DFT results

ordered Si0.25Ge0.75S2 (#5) by PBE => mean interatomic distance between germanium and its 4 nearest neighbouring atoms 2.261 angstrom
Cs2InBiBrCl5 (#107) by PBE+D3(BJ) (remark: doubtful: it includes the strain energy of another functional's geometry) => enthalpy of formation -1.52 eV atom⁻¹
InAlN2 (P3m1), (11-20) surface, 9.8 Å film by PET-OMAD-S (machine-learned potential) => E_surf 1.45 J/m²
TiSi(100) (#65), 9.0 Å thin film by PBEsol => vacuum work function 3.93 eV
BiPd (#194), antimony substitutional on bismuth (Sb_Bi), 6.25% Sb doping by r²SCAN => cell length a 4.273 angstrom, unit-cell edge length c 5.700 angstrom, mean dopant-site bond length (CN = 6) 2.757 angstrom, relative variation of the volume per atom -0.683 %
InSe (Pnnm) by LAK (remark: doubtful: it includes the strain energy of another functional's geometry) => enthalpy of formation -0.62 eV atom⁻¹ [lab value: InSe (phase not stated): formation enthalpy = -118 kJ/mol (powder, 298.15 K, uncertainty 13 kJ/mol, auxiliary data not documented, oxygen combustion calorimetry)]
TiSiGe (F222), Nb substituting for Ti (next to 4 Ge and 6 Si), 12.5% Nb by PBE => DOS within ~0.4 eV of EF 0.338 states/eV per atom
Mg2TiGeO6 (#146), neutral germanium-on-magnesium antisite (Ge_Mg) (site 1 of 2), 40-atom supercell, referenced to the pure elements by PBE => E_form 4.64 eV
ordered Zr0.5Hf0.5N(110) (#123), 9.0 Å thin film by PET-OMat-S (machine-learned potential) => E_surf 1.13 J/m²
Cs2Ga2TeS3 (#1) by PET-OMat-S+D3(BJ) (machine-learned potential) => enthalpy of formation -1.04 eV atom⁻¹
trigonal Se (P3121), neutral Se vacancy, 27-atom cell by PBE => mean outward relaxation of the nearest neighbours around the defect -0.304 angstrom, largest displacement of a host atom 0.431 angstrom
YScN2 (#123) by r²SCAN+rVV10 (remark: doubtful) => effective mass of electrons 0.23 m_0